| crystal | symmetry | case | method | calculated band gap [eV] |
|---|---|---|---|---|
| cubic SnZnCoRh | F-43m, No. 216 | (110)-oriented surface, film thickness 6.4 Å | HISS | 0.0 |
| KFeMo2O8 | P-3m1 | (10-10) surface, 9.8 Å film | HSE12 | 2.7 |
| trigonal Nb2CN | P3m1, No. 156 | (11-20)-oriented surface, film thickness 6.2 Å | hybrid DFT (HSE06) | 0.0 |
| monoclinic AlB2P2As | C2, No. 5 | (100)-oriented surface, film thickness 5.1 Å | hybrid DFT (HSE06) | 0.7 |
| monoclinic SrBa3 | C2/m, No. 12 | (100)-oriented surface, film thickness 15.3 Å | DFT (r2SCAN) | 0.0 |
| Sn3S4Se2 | C2/m | - | r2SCAN+D3(BJ) | 1.1 |
| tetragonal Sn2Mg2Sr | P4/nmm, No. 129 | (100)-oriented surface, film thickness 7.1 Å | hybrid DFT (HSE06) | 0.4 |
| ScAgGe | P-6m2 | (11-20) surface, 4.3 Å film | r2SCAN+SOC | 0.0 |
| monoclinic Pd3Au4Fe2 | C2/m, No. 12 | - | DFT-PBEsol | 0.0 |
| platinum (Pt) | - | (10-10) film, ~10 Å thick, outermost Pt replaced by Ir | DFT (LDA) | 0.0 |
| Ba8AuIn2 | C2/m | - | HSE12s | 0.0 |
| tetragonal Fr2PoCl4Br2 | I4/mmm, No. 139 | (100)-oriented surface, film thickness 7.7 Å | hybrid DFT (HSE06) | 4.1 |